First-principles data

| compound | symmetry | method | K0 [GPa] |
|---|---|---|---|
| Ta₅W₂ | R3̄m, #166 | DFT-PBEsol | 236 |
| LaPdGa | P6̄2m, #189 | PET-OMat-S (machine-learned potential) | 72 |
| Y2Co2In | C2/c | DFT-r2SCAN | 57 |
| CdHg₄Se₃S₂ | P1, #1 | Stillinger-Weber (force field) | 58 |
| Y₄Au₄Si₃Ge | Cm, #8 | DFT-r2SCAN | 100 |
| Au2CuSn3 | P6322 | DFT-PBEsol | 93 |
| CsPbInBr₄Cl₂ | C2, #5 | SevenNet-l3i5 (machine-learned potential) | 9 |
| RbNaPb₂SbAs | Cm, #8 | DFT-r2SCAN | 22 |
| MgCu₄Bi | F4̄3m, #216 | DFT-PBEsol | 106 |
| Zn₄SiGe₃O₁₂ | P1̄, #2 | rigid-ion Morse (force field) | 222 |
| AuAg₂In | P3̄m1, #164 | DFT-PBEsol | 103 |
| Au₃Ag₂CuIn₂ | Cm, #8 | DFT-r2SCAN | 84 |
| SnGe₈C | Cm, #8 | MACE-MPA-0 (machine-learned potential) | 66 |
| Cr3Pd2 | I4/mmm | DFT-PBEsol | 235 |
| Pd₃Cu₂Au₃ | Amm2, #38 | PET-OMAD-S (machine-learned potential) | 173 |
| ScTi₃In₃ | P6₃/m, #176 | MACE-MPA-0 (machine-learned potential) | 82 |